Q: What does r2SCAN meta-GGA give for an extra Al atom in hydrogenated amorphous silicon, with 10% H (charge +1, Fermi level at mid-gap, mean over cells' lowest sites) (remark: not checked against measurements; a learned potential made the glass; the glass settled further in some cells)?
A: The solution energy with respect to elemental bulk Al is 0.00 eV and the solution energy relative to a free Al atom is -3.59 eV.

Task: estimate the DD-PBE0 on r²SCAN geometries result for a single interstitial Ag atom in a-As₂Se₃ (total charge -1, E_F halfway between the band edges, sample mean over cells with the metal at each cell's lowest-energy site) (remark: not checked against measurements; a learned potential made the glass; the guest binds to a flaw of the glass in some cells).
Answer: solution energy relative to a free Ag atom -2.50 eV

Q: What does rev-vdW-DF2 on r²SCAN+rVV10 geometries give for one NH3 molecule in a-Si₄O₅N₂ (deepest energy well in a single cell, centered 2.43 Å from the closest atom of the undisturbed matrix, with a closest contact of 1.84 Å between N and Si) (remark: not checked against measurements; a learned potential made the glass; bonds of the glass change)?
A: The incorporation energy relative to the isolated gas species (negative if bound) is -1.83 eV.

Task: estimate the PBEsol on rescaled r²SCAN geometries result for O trapped at a vacancy in Cu (Fm-3m) (O next to 4 Cu, including the vacancy's formation, O taken from O2 gas) (remark: not checked against measurements).
Answer: E_sol (no ZPE) 0.50 eV and ZPE-corrected solution energy (ZPE from r2SCAN) 0.50 eV

Task: estimate the RPBE on rescaled r²SCAN geometries result for Cᵢ in CoSi (cobalt monosilicide) (No. 198) (most stable site, C taken from diamond) (remark: not checked against measurements).
Answer: E_sol (no ZPE) 4.00 eV

Q: What does PBEsol on r²SCAN geometries give for a single interstitial Ir atom in a-Si₃N₄ (total charge +3, E_F halfway between the band edges, sample mean over cells with the metal at each cell's lowest-energy site) (remark: not checked against measurements; a learned potential made the glass; charge or spin leaves the guest in some cells; an electronic state is unsure; the guest binds to a flaw of the glass in some cells)?
A: The solution energy with respect to elemental bulk Ir is 5.52 eV and the solution energy relative to a free Ir atom is -2.85 eV.

Task: estimate the RPBE on r²SCAN geometries result for Hf_{Al} in NiAl (nickel monoaluminide) (No. 221) (remark: not checked against measurements).
Answer: Hf impurity formation energy, referenced to bulk Hf and bulk Al 0.77 eV

Task: estimate the PBEsol on r²SCAN geometries result for Sn_{Ti} in Ti₅Si₃ (pentatitanium trisilicide) (No. 193) (lowest-energy inequivalent site, rich limits bounded by the elemental phases or spontaneous vacancy formation, competing compounds not considered) (remark: not checked against measurements).
Answer: heat of solution of bulk tin at the Ti-rich limit 1.97 eV and heat of solution of bulk tin at the Si-rich limit 0.63 eV